Calculated properties

Calculations on Ca2AuO2I [R-3m] with DFT (r2SCAN) yield a bulk modulus of 58 GPa.
With DFT (PBEsol), we obtain for AgNi2IO6 [No. 146] (remark: not the ground state; doubtful: the run may have ended in a false, metastable or unconverged electronic or spin state) a bulk modulus of 139 GPa.
Calculations on cubic perovskite KMgCl3 with SevenNet-l3i5 (machine-learned potential) yield a bulk modulus of 31 GPa.
Calculations on Nb3MoRu2 [No. 123] with SevenNet-0 (machine-learned potential) yield a bulk modulus of 195 GPa.
Calculations on RbPbP [No. 186] with DFT (PBEsol) yield a bulk modulus of 25 GPa.
With EAM (force field), we obtain for AuPd4 [No. 71] a bulk modulus of 184 GPa.
With DFT (PBEsol), we obtain for Ca2LaPt2PdSn3 [No. 38] a bulk modulus of 90 GPa.
With DFT (r2SCAN), we obtain for HfMn2Sb2 [I4/mmm] a bulk modulus of 85 GPa.
With SOGGA, we obtain for PuOs2 [No. 227] a bulk modulus of 254 GPa.
With SOGGA, we obtain for SrLi2SiTe4 [No. 23] a bulk modulus of 30 GPa.
Calculations on Ni2TiO4 [No. 227] with MACE-MPA-0 (machine-learned potential) yield a bulk modulus of 169 GPa.
Calculations on Ni3Zn3Ga2 [Pmmm] with DFT (PBEsol) yield a bulk modulus of 148 GPa.